amorphous SiO2 with a surface OH density of 4.1 nm⁻², C atom (in C3H7Cl2Si; bonded to 2 H, C and Si) of the adsorbed product of the step O-H* + Si(nPr)Cl3 → O-Si(nPr)Cl2* + HCl, coverage 0.69 per nm² | r2SCAN on r2SCAN+rVV10 geometries (remark: one small patch, and a learned potential made the glass; the surface is metastable, as it has a lower form; the product may have lower forms) | Bader charge of C (ground state) -0.74 e | Bader charge of C (with the core hole, counting its charge) -1.41 e | adsorbate's gain of Bader electrons with the core hole (which overstates the charge transfer) 0.07